DFT (PBEsol) predicts that TaRb₂FrO₄ (No. 121) ((001)-plane biaxial strain: +2%) has a calculated band gap of 3.30 eV. SevenNet-l3i5 (machine-learned potential) predicts that Co₄La₂SiGe₃ (No. 38) has an energy of formation of -0.66 eV/atom. DFT (PBEsol) predicts that wurtzite boron monophosphide ((0001)-plane biaxial strain: -2%) has an energy relative to the unstrained cell of 14.30 meV/atom and a mean in-plane stress, positive in tension of -10.25 GPa. r2SCAN+D3(BJ) predicts that WSTe (No. 187) has a volume of 21.4 Å³/atom. DFT (PBEsol) gives tetragonal AIS (+1.5% shear deformation between [100] and [001]) a lowest optical phonon at the zone centre (negative if imaginary) of 33.59 cm⁻¹. hybrid DFT (HSE06) predicts that Al₂Zn₂La (No. 123) has a density of states within about 0.2 eV of the Fermi level of 0.215 states/eV per atom, a shear modulus (Hill average) of 62.35 GPa, a Young's modulus (Hill average) of 147.1 GPa, an elastic constant C11 of 150.5 GPa, an elastic constant C12 of 20.01 GPa and an elastic constant C13 of 52.94 GPa. WC gives LaGeAl (No. 187) an energy of formation of -0.72 eV/atom. DFT (PBEsol) predicts that Ga₂AgCaSi (No. 44) has a volume of 18.9 Å³/atom. PBEsol+SOC predicts that Zr3Mg2 (R-3m) (on the lattice of Ti3Mg2) has a calculated band gap of 0.00 eV. r2SCAN+D3(BJ) gives Sn₃S₄Se₂ (No. 12) ([010] axis strained uniaxially by -3%) a lowest optical phonon at the zone centre (negative if imaginary) of 52.20 cm⁻¹. HISS gives In5AlSb6 (P3m1) a volume of 33.4 Å³/atom. BLYP+D3(BJ) gives Ga₃PAs₂ (No. 44) a volume of 22.3 Å³/atom. DFT (r2SCAN) predicts that Fr2CdH4 (I4/mmm) has a mean electron mass of 0.32 m_e. rev-vdW-DF2 predicts that ReSSe (No. 216) has a hole mass (harmonic mean over directions) of 0.528 m_e and a highest zone-centre vibration of the computed cell of 463.1 cm⁻¹. DFT (LDA) gives TlYSSe (No. 187) ([0001] axis strained uniaxially by -3.6%) (remark: without LO-TO splitting) a top optical phonon of 282 cm-1. r2SCAN+D3(BJ) gives TiHf₃N₄Br₄ (No. 6) a density of 7.454 g/cm³, a mean distance to the nearest neighbour of 2.316 Å, a lattice constant a of 6.165 Å, a lattice constant b of 3.566 Å, a lattice constant c of 9.929 Å and a β of the conventional cell of 101.9 °.